1. LaLu₂YO₆ (space group Pm): PBEsol mean distance from La to its 7 nearest neighbours 2.472 Å, mean distance from Lu to its 7 nearest neighbours 2.359 Å
2. LaScY₂O₆ (space group Cm): PBEsol mean distance from La to its 7 nearest neighbours 2.442 Å, mean distance from Sc to its 7 nearest neighbours 2.302 Å
3. La₃YO₆ (space group Pm): PBEsol mean distance from La to its 7 nearest neighbours 2.494 Å